Simulation summary

compound; case; functional; remark; shortest Zr(adsorbate)-Mo(surface) bond length [Å]; shortest Cl(adsorbate)-Mo(surface) bond length [Å]; maximum change in Zr–Cl bond length upon adsorption [Å]
ZrCl4 adsorbed on bare β-Mo2N(001); coverage 0.69 per nm², intact; r²SCAN+rVV10; the surface is metastable, as it has a lower form; 2.94; 2.52; 0.197